According to ωB97M-V//ωB97X-D3(BJ), the gas-phase dissociative ionization e⁻ + Ti(NMe2)(OH)3 → Ti(OH)3 + NMe2⁺ (rearranged) + 2 e⁻ (remark: not checked against measurements) has a thermochemical threshold energy at 0 K of 8.61 eV.